Calculated properties

Compound; Space group; Functional; Result
MnAuCl4; C2/c; HSE06; computed band gap 0.95 eV
K2CrPN4; I-4; r2SCAN; "electrons per atom (filled shells, N 2p) 4.3; band centre from the Fermi level (filled shells, N 2p) -4.14 eV"